At the DFT (r2SCAN) level, C2NiY2 (space group I4/mmm) shows a total magnetic moment per atom of 0.00 μB/atom.
According to Boltzmann equation in r2SCAN, Sm2SiO4Te (space group Pbcm) (temperature: 300) has a r2SCAN BTE lattice thermal conductivity at 300 K, averaged over x, y and z of 2.66 W/m·K, a lattice thermal conductivity along the least conductive direction at 300 K (r2SCAN) of 1.99 W/m·K, a κL,max/κL,min (r2SCAN, 300 K) of 1.7, a mean fractional phonon linewidth ⟨Γ/ω⟩ at T = 300 K from r²SCAN of 1.7 % and a coherence fraction κC/(κP + κC) at 300 K from r2SCAN BTE calculations of 9 %.